With MACE-MPA-0 (machine-learned potential), we obtain for PbPtSr [P-6m2, #187] a G_H of 15.51 GPa, an E_VRH of 41.81 GPa, a structural energy difference relative to the P213 form of -1.98 meV/atom, a VRH Poisson's ratio of 0.348, a longitudinal wave speed c_L in a polycrystal of 2.599 km/s and a transverse acoustic velocity v_T in polycrystalline form of 1.256 km/s.